Compound  System  Method  Remark  Reacting Mo-F distance at the transition state (shortest of 3) [Å]  Reacting Mo-F distance at the transition state (longest of 3) [Å]  Reacting Mo-Mo distance at the transition state [Å]
Mo (110), bare  reaction MoF6 → MoF4* + F* + F* at a full inhibitor layer of butanethiol (bound by BuSH → C4H9S* + ½ H2; 5.9 per nm²), 1.54 nm² cell  r²SCAN+rVV10  the inhibitors move aside, over an unknown barrier  1.95  2.94  4.58